First-principles data

| compound | method | remark | result |
|---|---|---|---|
| Zr0.7Al0.3O1.85/GaN | r2SCAN | a learned potential made the glass | insulator density 4.71 g/cm3; high-frequency dielectric constant of the insulator 4.06 |
| F-43m CuCl(110) on P63/mmc BN(0001), fit 2 | r2SCAN+rVV10 with HSE06 band edges | - | E_v(CuCl) - E_v(BN) 0.796 eV; E_c(CuCl) - E_c(BN) -2.36 eV |
| bilayer with WSi2N4 on top of MoxW1−xTe2 (x = 0.75) | HSE06 with r2SCAN's spin-orbit shift | - | theoretical band gap of Mo0.75W0.25Te2 1.33 eV; theoretical band gap of WSi2N4 2.73 eV |
| HfB12 (111) (Fm-3m) on top of Cu3Ge (100) (Pmmn) | r2SCAN+rVV10 | - | work of separation W_sep 3.44 J m⁻²; shortest nearest-neighbour distance across the interface 2.14 Å; ΔΦ (HfB12 relative to Cu3Ge) 0.985 eV |